Computed values

compound, symmetry, case, theory, remark, result
BaSbCl, No. 9, +0.5% uniaxial strain along [010], PBEsol, without LO-TO splitting, highest Γ-point phonon frequency 160 cm⁻¹
BaSrHf2O6, No. 123, -1% uniaxial strain along [110], r2SCAN, -, ⟨ε_⊥⟩ 0.260 %
Si6O, No. 163, -, PBE, -, density of states within about 0.4 eV of the Fermi energy 0.368 states/eV per atom
Sr2OCl2, No. 65, on the lattice of Sr2OBr2, r2SCAN, -, mean nearest-neighbour distance 2.766 Å; average distance from the Cl site to its 12 nearest neighbors 3.427 Å
BaZnOSe, Pm, -1.5% biaxial strain in the (001) plane, PW91, -, calculated VBM–CBM gap 1.0 eV
AgIn, No. 12, -, SCAN, -, density of states within about 0.2 eV of the Fermi energy 0.346 states/eV per atom; average band velocity magnitude at E_F 11.42 10⁵ m/s
PdNiGe2, No. 31, -2.4% uniaxial strain along [010], PBE, -, density of states within about 0.2 eV of the Fermi energy 0.310 states/eV per atom
InTe, P63/mmc, -, PET-OMAD-S+D3(BJ) (machine-learned potential), -, polycrystalline shear modulus in the Voigt-Reuss-Hill approximation 14.02 GPa; Young's modulus E in the Hill approximation 36.29 GPa; C11 51.12 GPa; C12 20.99 GPa; C13 16.52 GPa; C33 54.23 GPa